a-InGaZnO (In:Ga:Zn = 1:3:2), O atom (neighbours Ga at 1.83 Å (which has 4 O), Zn at 1.95 Å (4 O), Zn at 1.95 Å (4 O)), pristine structure from quench run 5, 1 eV line broadening, absolute energy scale set by the measured peak of ZnO / LAK with a full core hole on r2SCAN geometries (remark: such values missed their lab check; a learned potential made the glass) / onset of the O K-edge absorption (where the cross-section reaches 0.25 Mb) 532.00 eV / centroid of the O K-edge absorption (over 528 to 548 eV) 538.67 eV / peak energy of the O K-edge absorption (1st of 3 peaks) 534.3 eV / peak energy of the O K-edge absorption (2nd of 3 peaks) 537.5 eV / peak energy of the O K-edge absorption (3rd of 3 peaks) 544.4 eV
(Li, P) co-doped layered hexagonal GaN with 4.17% Li and 4.17% P on the cation sites, layers held flat, σ = 0, single SQS configuration, Ga44Li2P2N48 / r2SCAN (remark: not checked against measurements) / energy relative to the wurtzite phase 461.3 meV per formula unit
TaN in P-6m2, dissolved La, rich limits set by the pure elements or spontaneous vacancies, ignoring other compounds / RPBE on r2SCAN geometries (remark: the same calculation in r2SCAN missed its lab check; a structure wasn't relaxed in its final electronic state; may not be converged with the cell's size; this route is in doubt) / equilibrium activation energy of diffusion by Ta vacancies, from its most stable site (Ta-rich) 5.27 eV / equilibrium activation energy of diffusion by Ta vacancies, from its most stable site (N-rich) 3.38 eV
O at the Σ3 (112)[1-10] symmetric tilt grain boundary (coherent twin) in bcc W, interstitial, 8.13 solute atoms per nm² / PBEsol+SOC + Landauer transport (remark: the same calculation in r2SCAN missed its lab check on pure metals' clean boundaries; may not be converged) / specific resistance added to the clean boundary's 0.65 fΩ m² / specific resistance 1.84 fΩ m² / mean electron reflection probability 59.0 % / Landauer conductance per area 0.3205 ×10¹⁵ S/m²
amorphous In-Ga-Zn oxide (In:Ga:Zn = 10:1:1), In atom (bonded to 4 O; to 5 O without the defect; 2.56 Å from the defect) at an O vacancy holding one H (charge -1; as H on metal; the missing O was bonded to 4 In; nearest metals In at 1.7 Å, In at 1.9 Å, In at 2.6 Å, In at 2.6 Å and In at 4.0 Å) / HSE06 on r2SCAN geometries (remark: such values missed their lab check, which had only other elements; a learned potential made the glass; it may ionize in a larger cell; metals trap two of the electrons, and in HSE06 such forms are almost never as stable as charge +1; the sign means little, as η is near 1) / quadrupole coupling C_Q of ¹¹⁵In 254 MHz
Co(CO)2(NO) adsorbed on the Co (0001) facet / RPBE//rev-vdW-DF2 (remark: the same calculation in rev-vdW-DF2 missed its lab check; a ligand is bound by another atom than usual; some starts fell apart, so it may be short-lived) / formation energy (against Co(s), CH4(g), H2O(g), NH3(g) and H2(g)) 6.50 eV
gaseous V(SiH3)3, name: tris(silyl)vanadium / G0W0@ωB97X-D3(BJ)//ωB97X-D3(BJ) (remark: not checked against measurements) / binding energy of occupied level 1 (counted from the highest, with levels of like energy grouped) 7.1 eV / binding energy of occupied level 2 (counted from the highest, with levels of like energy grouped) 7.7 eV / binding energy of occupied level 3 (counted from the highest, with levels of like energy grouped) 7.9 eV / binding energy of occupied level 4 (counted from the highest, with levels of like energy grouped) 8.0 eV / binding energy of occupied level 5 (counted from the highest, with levels of like energy grouped) 8.1 eV / binding energy of occupied level 6 (counted from the highest, with levels of like energy grouped) 10.5 eV
Al3Sc in Pm-3m, interstitial B next to a vacancy of Sc / PBEsol (remark: not checked against measurements) / formation energy relative to that of B's most stable site (extreme Al-rich limit, where a native defect costs no energy) 0.03 eV / formation energy relative to that of B's most stable site (extreme Sc-rich limit, where a native defect costs no energy) 2.56 eV / formation energy relative to that of B's most stable site (chemical potentials midway between their two extremes) 1.30 eV
perovskite cell of 8 CaTiO3 units with 1 of its calcium atoms replaced by lead, σ = 0, Pm, pseudocubic a ≤ b ≤ c, monodomain, 0 K, clamped (fixed-strain) response / PBEsol (remark: the same calculation in r2SCAN+rVV10 missed its lab check; the perovskite cell's tilts and polarity may come from its cation order; the cell is polar, so this may be a frozen ferroelectric's response; r2SCAN+rVV10 overestimates undoped CaTiO3's permittivity) / permittivity between fields of ±1 MV/cm (along a) 205 / polarization induced by 1 MV/cm (along a) 18.10 μC/cm² / energy density stored at 1 MV/cm (along a) 6.66 J/cm³
silicon-doped InSb (F-43m) with a dopant concentration of 4.5×10²⁰ atoms/cm³ (3.12% of the antimony replaced), periodic dopant array, charge state q = 0, cell fixed to the undoped r2SCAN+rVV10 lattice, no SOC / TASK on r2SCAN geometries (remark: not checked against measurements) / Fermi level below the valence band edge (undoped host with as many holes in rigid bands) 0.210 eV / density of states at the Fermi level (undoped host with as many holes in rigid bands) 3.4e+21 per eV per cm³
reaction Zr(N(CH3)2)2(Cp)* → Zr(N(CH3)2)2* + (Cp)* on Al-terminated D023-ZrAl3(110) / r2SCAN+rVV10//rev-vdW-DF2 (remark: this method puts whole depositions too far uphill) / reaction energy (each species adsorbed separately) 0.96 eV
zinc-blende CdTe in F-43m, Mo on Cd's site, net spin 2 μB at charge +2 and 3 μB at charge +1 / HISS (remark: from an extrapolated curve; such barriers missed their lab check, and real ones can be far lower) / classical capture barrier from the configuration-coordinate curves (electron capture at charge +2) 0.95 eV
cubic gallium phosphide, copper replacing gallium, charge -1, spin 1/2, about C1 symmetry, nucleus: P with 4 Ga at 2.36 to 2.39 Å, 5.93 Å from the atom with the most spin / r2SCAN on HSE06 geometries / net spin on the atom (in its Voronoi cell) 0.033 electrons
α-alumina, indium replacing aluminum, lowest-energy structure taken separately for each charge / HSEsol (remark: not checked against measurements) / lowest principal value of the elastic dipole (positive if it expands the crystal) (charge 0) 13.6 eV / middle principal value of the elastic dipole (positive if it expands the crystal) (charge 0) 17.7 eV / highest principal value of the elastic dipole (positive if it expands the crystal) (charge 0) 17.7 eV
a single W adatom on one layer of pseudomorphic Pd on Cu(100) / transition-state theory on r2SCAN+rVV10 (remark: not checked against measurements; a lower site may have been missed; the adatom is metastable, as it's lower once it enters or rearranges the surface; the adatom is partly embedded, or the surface buckles under it; probably depends on the cell's size; the added element's arrangement is assumed; the prefactor is assumed, and may be tenfold off) / rate per path of exchange with a surface atom (25 °C) 89000 s⁻¹ / rate per path of exchange with a surface atom (100 °C) 4.2e+06 s⁻¹ / rate per path of exchange with a surface atom (250 °C) 3.7e+08 s⁻¹ / rate per path of exchange with a surface atom (400 °C) 4.7e+09 s⁻¹
I-precovered Mo(110) (5.3 I per nm²) with adsorbed CH3CHOH, lateral cell area: 1.12 nm² / rev-vdW-DF2 (remark: the layer rearranges into a higher form than its reference, and a lower one may exist) / net Bader charge on the adsorbate -0.52 e / work function change on adsorption -0.19 eV / highest harmonic wavenumber of the adsorbate 3464 cm-1